DFT (r2SCAN) gives Zn₆SnMgO₈ (Cm) (remark: doubtful: the cell and its end members may not have kept one structure) an energy of mixing ΔE_mix (reference states: MgZn₃O₄ and SnZn₃O₄, both in space group Cm) of 38.01 meV/atom.